AuZn on AlN(000-1) | r2SCAN | interface energy per unit area: 1.34 J/m^2
HfSn on 6H-SiC(000-1) | r2SCAN | interface energy per unit area: 1.37 J/m^2
Nb5Si3 on AlP (001) | r2SCAN | interface energy per unit area: 1.44 J/m^2
Mg on In2AsP (110) | r2SCAN | interface energy per unit area: -0.57 J/m^2
TiPdGe on 6H-SiC (0001) | r2SCAN | interface energy per unit area: 1.26 J/m^2
AuIn2 on AlGaN2 (0001) | r2SCAN | interface energy per unit area: 1.61 J/m^2
Zr2Ni on GaN (000-1) | r2SCAN | interface energy per unit area: -2.54 J/m^2
TaSi2 on Si (111) | r2SCAN | interface energy per unit area: 1.82 J/m^2